First-principles data

the gas-phase oxidative addition Rh(MeCp) + CH3OH → RhH(CH3O)(MeCp) was studied in ωB97M-V//ωB97X-D3(BJ) (remark: this method missed its lab check on transition metals' reaction enthalpies), where its reaction enthalpy ΔH_r (298 K) equals -97.9 kJ/mol, its ΔG of reaction at 100 °C and 1 bar equals -32.4 kJ/mol, its ΔG of reaction at 200 °C and 1 bar equals -14.1 kJ/mol, its ΔG of reaction at 300 °C and 1 bar equals 4.1 kJ/mol and its ΔG of reaction at 400 °C and 1 bar equals 22.2 kJ/mol.

the gas-phase reaction Zr(N(CH3)2)4 + Si(NH2)4 → Zr(N(CH3)2)3(NH2) + Si(NH2)3(N(CH3)2) (second reactant: a molecular model of an amino group; surface modeled: silicon nitride) was studied in r²SCAN-D4//ωB97X-D3(BJ) (remark: not checked against measurements), where its reaction enthalpy ΔH_r (298 K) equals 10.8 kJ/mol.